First-principles data

Within PBEsol, tetragonal intermetallic TiMn2Fe5 (I4/mmm, No. 139) (remark: doubtful) is found to have a D(E) averaged from about 0.2 eV below to about 0.2 eV above E_F of 1.078 states/eV per atom, a spin polarisation in the vicinity of the Fermi level of -11.07 %, a largest local magnetic moment (spin contribution) of 1.415 μ_B, a magnetocrystalline anisotropy energy (MAE, easy axis positive) of 0.089 meV atom⁻¹, a magnetocrystalline anisotropy constant K (K > 0 for an easy axis) of 1.305 MJ/m³ and a local orbital moment on the most magnetic species of 0.043 μ_B.
Within HISS, monoclinic intermetallic Cu4LiAl (C2/m, No. 12) (+2% [001] uniaxial strain) (remark: doubtful: it relaxed to a cell whose proportions differ from the given one's by over 8%) is found to have a D(E) averaged from about 0.2 eV below to about 0.2 eV above E_F of 0.223 states/eV per atom, a strain energy E_s of 1.072 meV atom⁻¹ and a stress along the uniaxial loading direction (positive for tension) of 1.051 GPa.
orthorhombic intermetallic Nb2Pt5Al (Pmmm, No. 47) was studied in r²SCAN, where its D(E) averaged from about 0.2 eV below to about 0.2 eV above E_F equals 0.941 states/eV per atom.
trigonal VNb2CN2 (P-3m1, No. 164) was studied in LDA (VWN), where its D(E) averaged from about 0.2 eV below to about 0.2 eV above E_F equals 0.609 states/eV per atom.
Within r²SCAN, cubic intermetallic TiCo2Al (Fm-3m, No. 225) (at the lattice parameters of TiPt2Al) (remark: doubtful) is found to have a D(E) averaged from about 0.2 eV below to about 0.2 eV above E_F of 0.975 states/eV per atom, an average electron speed at the Fermi level of 2.240 10⁵ m/s, a spin polarisation in the vicinity of the Fermi level of -37.67 % and a largest local magnetic moment (spin contribution) of 1.251 μ_B.
rhombohedral ZnGeAs2 (R3m, No. 160) was studied in r²SCAN, where its D(E) averaged from about 0.2 eV below to about 0.2 eV above E_F equals 0.129 states/eV per atom.
orthorhombic intermetallic Ba2AgAuIn (Imm2, No. 44) was studied in r²SCAN, where its D(E) averaged from about 0.2 eV below to about 0.2 eV above E_F equals 0.651 states/eV per atom.
Within PBEsol+SOC, tetragonal CoGeOS (P4/nmm, No. 129) is found to have a D(E) averaged from about 0.2 eV below to about 0.2 eV above E_F of 0.475 states/eV per atom.
Within LDA, CuSi2 (Fm-3m) is found to have a D(E) averaged from about 0.2 eV below to about 0.2 eV above E_F of 0.365 states/eV per atom and an average electron speed at the Fermi level of 10.69 10⁵ m/s.
Within PBEsol, trigonal Zr6CO2 (P-31m, No. 162) is found to have a D(E) averaged from about 0.2 eV below to about 0.2 eV above E_F of 0.919 states/eV per atom, a polycrystalline shear modulus in the Voigt-Reuss-Hill approximation of 70.44 GPa, a modulus of elasticity (Hill average) of 185.8 GPa, a stiffness matrix element C11 of 281.0 GPa, a stiffness matrix element C12 of 120.2 GPa and a stiffness matrix element C13 of 112.1 GPa.
hexagonal CdMoN2 (cadmium molybdenum nitride) (P63mc, No. 186) (-0.5% [0001] uniaxial strain) was studied in PBEsol, where its D(E) averaged from about 0.2 eV below to about 0.2 eV above E_F equals 0.147 states/eV per atom, its strain energy E_s equals 0.560 meV atom⁻¹ and its stress along the uniaxial loading direction (positive for tension) equals -2.033 GPa.
Within r²SCAN, tetragonal Sb4GaN4As (I-4m2, No. 119) (remark: doubtful) is found to have a D(E) averaged from about 0.2 eV below to about 0.2 eV above E_F of 0.340 states/eV per atom.
tetragonal Mn4Co2SiGe (P-4m2, No. 115) was studied in r²SCAN (remark: doubtful), where its D(E) averaged from about 0.2 eV below to about 0.2 eV above E_F equals 0.452 states/eV per atom, its spin polarisation in the vicinity of the Fermi level equals 99.99 % and its largest local magnetic moment (spin contribution) equals 3.111 μ_B.
Within PBEsol+SOC, tetragonal intermetallic Mg3Lu4Ga (P4/mmm, No. 123) is found to have a D(E) averaged from about 0.2 eV below to about 0.2 eV above E_F of 0.843 states/eV per atom.
Within MS1, rhombohedral HfGaS2 (hafnium gallium sulfide) (R-3m, No. 166) is found to have a D(E) averaged from about 0.2 eV below to about 0.2 eV above E_F of 0.438 states/eV per atom and an average electron speed at the Fermi level of 5.641 10⁵ m/s.
Within r²SCAN, MAX-phase Ti2GaC is found to have a D(E) averaged from about 0.2 eV below to about 0.2 eV above E_F of 0.324 states/eV per atom.
tetragonal MgSnSe2 (magnesium tin selenide) (P4/mmm, No. 123) was studied in BEEF-vdW, where its D(E) averaged from about 0.2 eV below to about 0.2 eV above E_F equals 0.079 states/eV per atom.
tetragonal intermetallic Ti4NiAg (P4/mmm, No. 123) (-2% (110) biaxial strain) was studied in HSEsol, where its D(E) averaged from about 0.2 eV below to about 0.2 eV above E_F equals 0.447 states/eV per atom, its strain energy E_s equals 7.668 meV atom⁻¹ and its average of the two in-plane principal stresses (tension taken as positive) equals -4.166 GPa.
Within HSE06, tetragonal intermetallic Hf5Mn4Cu (P4/mmm, No. 123) (remark: doubtful: the run may have ended in a false, metastable or unconverged electronic or spin state) is found to have a D(E) averaged from about 0.2 eV below to about 0.2 eV above E_F of 0.520 states/eV per atom, a spin polarisation in the vicinity of the Fermi level of -21.62 % and a largest local magnetic moment (spin contribution) of 4.194 μ_B.
Within PBEsol, tetragonal GeSnC (I41md, No. 109) (remark: doubtful: it relaxed to a cell whose proportions differ from the given one's by over 8%) is found to have a D(E) averaged from about 0.2 eV below to about 0.2 eV above E_F of 0.285 states/eV per atom.
tetragonal TiNbAs (titanium niobium arsenide) (P4/nmm, No. 129) was studied in HSE06, where its D(E) averaged from about 0.2 eV below to about 0.2 eV above E_F equals 0.397 states/eV per atom.
Within PBEsol, trigonal NbTi2O6 (niobium titanium oxide) (P312, No. 149) is found to have a D(E) averaged from about 0.2 eV below to about 0.2 eV above E_F of 0.633 states/eV per atom.
rhombohedral InCoS2 (indium cobalt sulfide) (R-3m, No. 166) was studied in HSE06, where its D(E) averaged from about 0.2 eV below to about 0.2 eV above E_F equals 0.220 states/eV per atom and its average electron speed at the Fermi level equals 5.168 10⁵ m/s.
monoclinic intermetallic Sr4CuAg3Zn2 (Cm, No. 8) (+1% (001) biaxial strain) was studied in r2SCAN+D3(BJ), where its D(E) averaged from about 0.2 eV below to about 0.2 eV above E_F equals 0.478 states/eV per atom.
hexagonal Sc2Se (scandium selenide) (P63mc, No. 186) (at the lattice parameters of Sc2S) was studied in r²SCAN, where its D(E) averaged from about 0.2 eV below to about 0.2 eV above E_F equals 0.906 states/eV per atom.
Within HISS, tetragonal intermetallic TaNi2Al5 (I4/mmm, No. 139) is found to have a D(E) averaged from about 0.2 eV below to about 0.2 eV above E_F of 0.182 states/eV per atom.
rhombohedral SbGaN2 (R-3m, No. 166) was studied in PBEsol, where its D(E) averaged from about 0.2 eV below to about 0.2 eV above E_F equals 0.172 states/eV per atom and its average electron speed at the Fermi level equals 4.874 10⁵ m/s.
Within LDA, MgLaIrGe2 (I-4m2) (+3.6% uniaxial strain along [001], other dimensions held) is found to have a D(E) averaged from about 0.2 eV below to about 0.2 eV above E_F of 0.522 states/eV per atom.
TaWMo3 (Cm) (-3.6% biaxial strain in the (001) plane, other dimensions held) was studied in PBEsol, where its D(E) averaged from about 0.2 eV below to about 0.2 eV above E_F equals 0.449 states/eV per atom, its strain energy E_s equals 88.57 meV atom⁻¹ and its average of the two in-plane principal stresses (tension taken as positive) equals -26.81 GPa.
Within PBEsol+D3(BJ), tetragonal In2AlP2As (I4/mmm, No. 139) is found to have a D(E) averaged from about 0.2 eV below to about 0.2 eV above E_F of 0.460 states/eV per atom.
Within WC, tetragonal intermetallic TaPd2Au (I4/mmm, No. 139) (at the lattice parameters of TaPd2Cu) is found to have a D(E) averaged from about 0.2 eV below to about 0.2 eV above E_F of 0.535 states/eV per atom and an average electron speed at the Fermi level of 3.905 10⁵ m/s.
Within HSE06, cubic intermetallic AgAuSn (F-43m, No. 216) is found to have a D(E) averaged from about 0.2 eV below to about 0.2 eV above E_F of 0.323 states/eV per atom and an average electron speed at the Fermi level of 12.91 10⁵ m/s.